Simulation summary

Te-site Cl (site 2 of 2) in mitrofanovite Pt3Te4 [R-3m, #166] (1-in-16 replacement) was studied in PBE+D3(BJ), where its unit cell dimension a equals 3.985 Å, its unit cell dimension c equals 34.95 Å, its average of the 3 shortest interatomic distances from the doping site equals 2.689 Å and its relative change in volume per atom equals -0.490 %.

Within DFT-LDA, Sn2GeSi [P3m1, #156] is found to have a unit cell dimension a of 4.214 Å and a unit cell dimension c of 14.03 Å.

Within DFT (PBE), 8H-zinc sulphide is found to have a unit cell dimension a of 3.846 Å and a unit cell dimension c of 25.15 Å. Experimentally, it has a = 3.82, c = 24.96 Å (8H).

ilmenite-type lithium tantalate was studied in DFT (PBE), where its unit cell dimension a equals 5.255 Å, its unit cell dimension c equals 14.46 Å, its mass density equals 6.795 g/cm^3, its mean nearest-neighbour distance equals 1.973 Å and its shortest interatomic distance d_min equals 1.926 Å. As measured, LiTaO3 (R3c) has a density of 7.454 g/cm³.

Ga-site In in AlGaBAs3 [P3m1, #156] (1-in-9 replacement) was studied in r2SCAN meta-GGA, where its unit cell dimension a equals 3.819 Å, its unit cell dimension c equals 9.500 Å, its average of the 4 shortest interatomic distances from the doping site equals 2.540 Å and its relative change in volume per atom equals 0.993 %.

Within DFT (PBE), AlScYN3 [P3m1, #156] is found to have a unit cell dimension a of 3.209 Å and a unit cell dimension c of 7.772 Å.

Within DFT (PBEsol), WNbGeSi3 [Pm, #6] is found to have a unit cell dimension a of 4.642 Å, a lattice parameter b of 4.602 Å and a unit cell dimension c of 8.004 Å.

antifluorite sodium selenide was studied in r2SCAN meta-GGA, where its unit cell dimension a equals 6.770 Å, its mass density equals 2.674 g/cm^3, its mean nearest-neighbour distance equals 2.932 Å and its shortest interatomic distance d_min equals 2.932 Å. Experiment gives it a = 6.809 Å (antifluorite) and a density of 2.62 g/cm³ (298 K).